Calculated properties

Q: What does LAK on r2SCAN geometries give for an O atom (bonded to 2 Ga and 1 Zn; 2.67 Å from the defect) at interstitial H (charge +1; as a hydroxyl; nearest metals Zn at 2.3 Å, Ga at 2.4 Å, Zn at 2.4 Å, In at 2.6 Å and Zn at 2.7 Å) in amorphous InGaZnO<sub>4</sub> generated with a cooling rate of 3 K/ps (remark: such values missed their lab check; a learned potential made the glass)?
A: The quadrupole coupling C_Q of ¹⁷O is 4.35 MHz.